At the vdW-DF2 level, monoclinic HgCdCl2Br2 (P2_1/m, monoclinic) (+0.8% uniaxial strain parallel to [010]) (remark: doubtful) shows a hole mass (harmonic mean over directions) of 1.159 m_e.

According to MACE-MPA-0 (machine-learned potential), D022 niobium trialuminide (I4/mmm, tetragonal) (biaxially strained by +0.75% in the (001) plane) (remark: without LO-TO splitting) has a highest zone-center phonon of 348 cm-1.